Calculated properties

crystal; space group; system; theory; remark; highest Γ-point phonon frequency [cm-1]
PbSi4C5; R3m, #160; -3.6% biaxial strain in the (0001) plane; GGA-PBE; without LO-TO splitting; 942
TiSi4C5; R3m, #160; -; PET-OMat-S (machine-learned potential); without LO-TO splitting; 876
AuAg2Br3; Cmcm, #63; -; SevenNet-0 (machine-learned potential); "doubtful: it relaxed to a cell whose proportions differ from the given one's by over 8%; without LO-TO splitting"; 152
RuCoSi2; P21, #4; -; MACE-MPA-0 (machine-learned potential); without LO-TO splitting; 431
MgAlLuO4; I4mm, #107; -; SevenNet-0 (machine-learned potential); without LO-TO splitting; 895
SiGeO4; I41md, #109; +1% uniaxial strain along [001]; rigid-ion Morse (force field); without LO-TO splitting; 1020
GeSi7; Amm2, #38; -0.5% uniaxial strain along [001]; GFN1-xTB (tight binding); without LO-TO splitting; 444
RbBaI3; Pnma, #62; -; PET-OMAD-S+D3(BJ) (machine-learned potential); without LO-TO splitting; 128
SnGeSi4N8; Pm; -; GFN1-xTB (tight binding); without LO-TO splitting; 939
In5BN6; Pmm2, #25; -; MACE-MPA-0 (machine-learned potential); without LO-TO splitting; 936
SrNbSbS6; P312, #149; -; DFT-LDA; without LO-TO splitting; 368
Pb3HfTi2O9; P4/mmm, #123; -; MACE-MPA-0 (machine-learned potential); without LO-TO splitting; 767